Compound & Space group & Theory & Computed bandgap difference (lowest direct − fundamental, DD-RSH-CAM) [eV] \\
\hline
monoclinic Tl2SiO5 & C2/c, No. 15 & DD-RSH-CAM with spin-orbit coupling & 0.07 \\
monoclinic CuAlTeS & Cc, No. 9 & DD-RSH-CAM with spin-orbit coupling & 0.01 \\
Bi4MgO9 & P2/c & DD-RSH-CAM with spin-orbit coupling & 0.17 \\
monoclinic ZnV2O6 & C2/m, No. 12 & DD-RSH-CAM with spin-orbit coupling & 0.00 \\
orthorhombic Cd2As2Te & P222_1, No. 17 & DD-RSH-CAM with spin-orbit coupling & 0.22 \\
Rb2SnTe5 & I4/mcm & DD-RSH-CAM with spin-orbit coupling & 0.03 \\
tetragonal Be3CdPo4 & I-42m, No. 121 & DD-RSH-CAM with spin-orbit coupling & 0.00 \\
tetragonal CaCdGe2N4 & I-4, No. 82 & DD-RSH-CAM with spin-orbit coupling & 0.04 \\